monoclinic SnSSe (space group P2/m, #10)
functional: PBE+D3(BJ)
mean spacing of neighbouring layers: 5.928 Å